## (110)-oriented alpha-copper indium diselenide surface, 6.1 Å film
HSEsol results
calculated E_g^dir: 1.829 eV
experiment: bulk CuInSe2 (chalcopyrite, I-42d): band gap = 1.02 eV (approximate)

## BiSbSTe2 (space group R3m, No. 160)
HSE06@PBE results
calculated E_g^dir: 0.201 eV

## (11-20)-oriented Al2GaP2As surface (space group P3m1, No. 156), 3.9 Å film
SCAN results
calculated E_g^dir: 2.533 eV

## SnBiSbTe4 (space group R3m), sheet, 2 layers
HSE03 results
calculated E_g^dir: 0.608 eV